Calculated properties

Formula	System	Theory	Remark	Result
vacuum-separated Hf0.5Zr0.5O2 (111) slab containing 2 cation planes and constructed from the non-centrosymmetric orthorhombic structure (space group Pca2_1)	polarization along the c axis, alternating Hf/Zr layers, bare surfaces	one-shot HSE06 on r²SCAN+rVV10 orbitals and geometries	not checked against measurements; the k-mesh can miss a band edge	ionization potential (IP) on the positive-polarization side 7.24 eV; IE of the P⁻ face 7.99 eV; electron affinity (positive polarization face) 2.04 eV; E_ea (negatively polarised face) 2.79 eV; calculated bandgap energy (counting any surface states) 5.20 eV
freestanding (100)-oriented antipolar Pbca HfO2 thin film with a thickness of 6 cation layers	indexed with a = 10.0 Å, b = 5.2 Å, c = 5.0 Å, 1 × (O → 2 Cl) per 26 Å² surface cell on each side	HSE06 on r²SCAN+rVV10 geometries	not checked against measurements; the k-mesh can miss a band edge	two-surface average ionization energy (IE) 8.32 eV; electron affinity χ (two-surface average) 3.79 eV; calculated bandgap energy (counting any surface states) 4.53 eV
vacuum-separated ZrO2 (001) slab containing 6 cation layers and constructed from the monoclinic structure (space group P21/c)	adsorbate density 1 NH3/27 Å² on each face	HSE06 on r²SCAN+rVV10 geometries	this method missed its lab check; sensitive to the arrangement of H; the k-mesh can miss a band edge	ionisation energy I from bulk E_v (mean of top and bottom faces) 7.22 eV